Σ3 (111)[1-10] symmetric tilt CSL boundary in CsCl-type NiAl with Ni substituted by W, substituting for Ni 2.6 Å from the boundary plane, one solute atom per 0.57 nm² by r2SCAN (remark: not checked against measurements) → segregation energy from a substitutional site in bulk NiAl (negative if bound) -0.50 eV
a-Al2O3 (7.2 OH/nm²), reaction O-H* + WCl5 → O-WCl4* + HCl at a full inhibitor layer of (dimethylamino)trimethylsilane (bound by SiMe3(NMe2) + H* → SiC3H9* + C2H7N; 2.7 per nm²), less one molecule per cell,, 1.11 nm² cell by HSE06-D3(BJ)//r2SCAN+rVV10 (remark: not checked against measurements; one patch of a glass that a learned potential made; the slab has a lower form) → reaction energy (from the separated reactants to the adsorbed products) -2.27 eV, reaction energy (from the separated reactants to the separated products) -1.79 eV
the gas-phase reaction [Ga(SMe)3]2 → 2 Ga(SMe)3 by ωB97M(2)//PBE0-D3(BJ) (remark: not checked against measurements) → dissociation enthalpy at 298 K 121.5 kJ/mol
gaseous PtOBr2, name: dibromooxoplatinum by ωB97X-D3(BJ) (remark: a ground state's spin is unsure) → harmonic wavenumber (mode 1 of 6 in ascending order) 50 cm-1, harmonic wavenumber (mode 2 of 6 in ascending order) 71 cm-1, harmonic wavenumber (mode 3 of 6 in ascending order) 104 cm-1, harmonic wavenumber (mode 4 of 6 in ascending order) 250 cm-1, harmonic wavenumber (mode 5 of 6 in ascending order) 287 cm-1, harmonic wavenumber (mode 6 of 6 in ascending order) 918 cm-1
gas-phase reaction SiI3N(C(CH3)(NCH(CH3)2))(CH(CH3)2) → CH3CH(CH3)NC(CH3)NC(CH3)CH3 + SiHI3 by r2SCAN-D4//PBE0-D3(BJ) (remark: not checked against measurements) → reaction enthalpy at 298 K 160.0 kJ/mol
gas-phase dissociation Rh(EtCp)(C2H4) → Rh(C2H4) + EtCp by ωB97M-V//ωB97X-D3(BJ) (remark: not checked against measurements) → bond dissociation energy at 0 K 3.16 eV
gaseous RuCl4 by PBE0-D3(BJ) (remark: a ground state's spin is unsure) → Ru-Cl distance (centre to ligand) 2.170 Å, intrinsic atomic orbital charge on the central Ru 0.96 e, Bader charge on the central Ru 1.30 e
otherwise H-covered Si(001)-2×1 with rebonded SB steps, reaction CH3* + H* → CH4(g) (recombinative desorption) at two neighbouring rebonded atoms at a step's foot (Si-CH3 and Si-H), 4.73 nm² cell by HSE06-D3(BJ)//r2SCAN+rVV10 (remark: r2SCAN+rVV10 missed its lab check on barriers; a state with two lone dangling bonds may have a lower, spin-polarized form) → activation barrier 3.07 eV, reverse barrier (from the adsorbed products) 1.12 eV
reaction AlH(Cp)* → Al(Cp)* + H* on Al/Co-terminated CoAl(110) by rev-vdW-DF2 (remark: this method missed its lab check) → activation barrier from the adsorbed reactant 0.01 eV
2-atom ruthenium nucleus on the clean RuO2(110) surface, unreacted with the surface by RPBE (remark: the same calculation in r2SCAN+rVV10 missed its lab check; rests on an intact structure that is metastable against reacting with the surface; the slab's magnetism may be an artefact) → energy of the heaped or upright form less the flat-lying form 1.29 eV
amorphous In-Ga-Zn oxide (In:Ga:Zn = 2:1:1), In atom (bonded to 5 O and 1 H; to 6 O without the defect; 2.19 Å from the defect) at an O vacancy holding one H (charge +1; as H on metal; the missing O was bonded to 2 In and 2 Zn; nearest metals Zn at 2.0 Å, In at 2.2 Å, In at 2.2 Å, Zn at 2.5 Å and Zn at 3.5 Å) by r2SCAN (remark: not checked against measurements; a learned potential made the glass; without the cell's charged background, about 0.2 eV higher per unit of positive charge; with the core hole its sign may differ) → initial-state In 1s binding-energy shift (relative to its element's mean in the defect-free film) 0.54 eV, initial-state In 1s binding-energy shift (relative to the same atom without the defect) 0.49 eV
decomposition of adsorbed CO2 to adsorbed CO and adsorbed O on silicon-terminated tetragonal MoSi2(112) with 12.1 preadsorbed oxygen atoms per square nanometer, 1.24 nm² cell by rev-vdW-DF2 (remark: the layer has a lower arrangement that the search missed; the barrier may be too high, as the path starts above the reactants' lowest state; the surface itself rearranges; the layer rearranges into a higher form than its reference, and a lower one may exist; may include a further rebuilding of the surface) → O-C distance in the transition state (breaking bond) 2.57 Å, magnitude of the transition state's imaginary frequency (rigid slab) 83 cm-1, net Bader charge on the adsorbate in the transition state -1.41 e, zero-point correction to the forward barrier -0.08 eV
C (Fd-3m), Br on C's site, with the pure elements as reservoirs by rev-vdW-DF2 with HSE06 band edges (remark: not converged with the cell's size; not checked against measurements) → formation energy with Fermi level in mid gap 17.91 eV, most stable charge with Fermi level in mid gap 1 e
the reaction Mo(CH2CHCH2)Cp(CO)2* → Mo(CH2CHCH2)(CO)2* + (Cp)* on Mo(110) precovered with 1.7 (Cp) per nm², 1.75 nm² cell by RPBE//rev-vdW-DF2 (remark: a lower path may have been missed; only an estimate, as no saddle converged; DFT didn't follow the whole path) → energy of the transition state relative to the gas-phase reactant 0.31 eV
intermetallic RuAl (Pm-3m), freestanding 0.78-nm-thick (111)-oriented thin film, 9 atomic layers, both faces Al-terminated, with 6.5 O atoms/nm² adsorbed in an ordered layer on the top face, 300 K, current along [1-21] by r2SCAN (remark: not checked against measurements) → ballistic conductance per width (Fermi level shifted by -0.2 eV) 5.19 G₀/nm, ballistic conductance per width (Fermi level shifted by -0.1 eV) 5.16 G₀/nm, ballistic conductance per width (Fermi level shifted by +0.1 eV) 5.44 G₀/nm, ballistic conductance per width (Fermi level shifted by +0.2 eV) 5.96 G₀/nm
polar orthorhombic (Pca21) ZrO2 with Ti on 6.25% of the cation sites, (111) film at +1% biaxial strain, one quasi-random Zr30Ti2O64 cell, single domain, axis 1 the long one and 3 along the polarization as counted from fluorite by r2SCAN+rVV10 (remark: not checked against measurements) → elastic constant C44 81 GPa, elastic constant C55 66 GPa, elastic constant C66 110 GPa